Simulation summary

Crystal & Symmetry & Case & Functional & Remark & Result \\
\hline
GaAl2N3 & P3m1 & Sn substitutional on Ga (Sn_Ga), 1 out of 4 & PBEsol & - & substitution energy E_sub 3.30 eV \\
Janus SnSSe & P3m1 & - & PBE+D3(BJ) & - & volume per atom 24.0 Å^3/atom \\
Re3WS4Se4 & P-6m2 & - & PBE+D3(BJ) & doubtful: the cell and its end members may not have kept one structure & energy of mixing ΔE_mix (reference states: WSSe and ReSSe, both in space group P-6m2) -14.55 meV/atom \\
rock-salt ScN & Fm-3m & (001) slab, 4.5-Å-thick slab & HSE06+D3(BJ) & - & electron affinity χ 2.34 eV \\